zinc-blende InP in F-43m, C on P's site next to Sn on In's site by DFT (r2SCAN) -> pairing energy (C_P[−] + Sn_In[+] → (C_P-Sn_In)[0], positive if bound) 0.47 eV
Si2N2O in Cmc21, B on Si's site next to a vacancy of N by DFT (r2SCAN) (remark: B_Si–v_N(+2) can rearrange into a lower defect; B_Si–v_N can rearrange into a lower defect) -> metastable (+/2+) level relative to the valence band maximum 0.41 eV
Ba3(BO3)P in P63/mmc, O vacancy by DD-RSH-CAM (remark: further charges may be stable) -> (+/2+) level relative to the valence band maximum 0.63 eV, (+/2+) level's depth below the conduction band minimum 2.25 eV, (0/+) level relative to the valence band maximum 1.31 eV, (0/+) level's depth below the conduction band minimum 1.57 eV
TaCo4Ga3 (100) surface in I4/mmm, terminated by TaCo4Ga3 over TaCo4Ga3 by DFT (r2SCAN) -> surface energy γ 1.96 J/m^2
LiNbO3-type MgSnO3 (11-20) surface, terminated by O over 2 O by DFT (r2SCAN) -> position of filled surface states above the valence band edge 1.24 eV, unoccupied surface-state position below the conduction band edge 0.16 eV, mean of the two principal surface stresses (tension positive) 1.1 N/m
4H-SiC in P63mc, S dopant on a C site next to a Ga dopant on a Si site by hybrid DFT (HSE06) (remark: at or just beyond a band edge in HSE06) -> (−/0) level relative to the valence band maximum 3.15 eV, (−/0) level's depth below the conduction band minimum -0.01 eV
Sc2(SeO3)2(SeO4) in P21/c, self-localized electron by DFT (r2SCAN) -> trapping energy E_trap 1.77 eV, level depth from the CBM (E_CBM − E) 3.82 eV, lattice distortion energy 2.05 eV, migration barrier 1.03 eV
ZnO0.071Se0.929 in P63mc, chemically disordered alloy by DFT (r2SCAN) -> mean atomic volume 21.8 A^3/atom
K2Mg2AsP in P4mm, O on As's site by r2SCAN+rVV10 with HSE06 band edges -> free-to-bound emission linewidth at room temperature (hole capture in charge state 0) 0.31 eV
Cu2MgSiSeS3 in Cm, Si vacancy by r2SCAN with HSE06 band edges (remark: further charges may be stable) -> (4−/3−) level relative to the valence band maximum 2.57 eV, (4−/3−) level's depth below the conduction band minimum 0.11 eV
CsAlCl4 in Pnma, (100) surface, ending in Cl over Cs, from the bulk band edges by r2SCAN+rVV10 -> electron affinity χ 1.13 eV
SrGa2As2 in P2/m, Se dopant on an As site, 2n site at (0.26, 0.5, 0.53), growth conditions most favorable to the defect by r2SCAN with HSE06 band edges -> midgap formation energy 1.59 eV
In4(P2S6)3 (101) surface in P21/c, terminated by 2 S (out of In2P2S6) over PS3 (out of InP2S6), InPS3 (out of InP2S6), In2P2S4 (out of In2P2S6) and InP2S6, from the bulk band edges by hybrid DFT (HSE06) -> electron affinity χ 4.38 eV
Ir2S3 (100) surface in Pbcn, terminated by S over Ir by DFT (r2SCAN) -> outward relaxation of surface S atoms relative to the slab center 0.00 Å
B-type Sc2O3 (010) surface, terminated by Sc2O3 over Sc2O3, from the bulk band edges by DFT (r2SCAN) -> E_vac − E_VBM 5.36 eV
Ti3CO3 in P21/m, (100) surface, ending in TiO2 over Ti by DFT (r2SCAN) -> WF 3.57 eV
ordered Cu2Cd0.5Zn0.5SnS4 in P-42m, N dopant on a S site, crystallographic site 4n, (x, y, z) = (0.26, 0.26, 0.63) by r2SCAN with HSE06 band edges -> (−/0) level relative to the valence band maximum 0.06 eV, (−/0) level's depth below the conduction band minimum 1.07 eV
YBiO3 in R3c, F dopant on an O site by r2SCAN with HSE06 band edges (remark: further charges may be stable) -> number of unpaired spins in charge state +1 0.00, number of unpaired spins in charge state 0 1
LiNO3 (10-14) surface in R-3c, terminated by O over LiNO, from the bulk band edges by DFT (r2SCAN) -> electron affinity χ 3.95 eV
Co7Ge4 in P-6m2, (10-11) surface, ending in half a plane of Ge over Co, Ge and 2 Co and, on the other side, ending in half a plane of Ge over Co by DFT (r2SCAN) -> mean specific surface energy 1.62 J/m^2, average isotropic surface stress (positive = tensile) 0.9 N/m
Ti2FeNiSb2 in R3m, (10-11) surface, ending in Ti over Sb and Fe by DFT (r2SCAN) -> WF 3.44 eV
Ba3N in P63/mcm, neutral Ba vacancy, Ba-rich by r2SCAN+rVV10 -> defect formation enthalpy ΔH_f 1.10 eV
K2PtTe2 (001) surface in Immm, terminated by K over PtTe2, from the bulk band edges by hybrid DFT (HSE06) -> E_vac − E_VBM 2.72 eV
Bi10Te3 in R-3m, (10-11) surface, ending in Te over Bi and Bi by r2SCAN+rVV10 -> WF 4.22 eV